Calculated properties

HSE06 on r²SCAN geometries run on amorphous InGaZnO4 of low density (4.75 g/cm³), O atom (bonded to 1 In, 1 Ga and 2 Zn at 1.84 to 2.30 Å), defect-free, quenched sample 3 (remark: such values missed their lab check; a learned potential made the glass; the sign means little, as η is near 1) finished: ¹⁷O quadrupole coupling constant (C_Q) = -1.62 MHz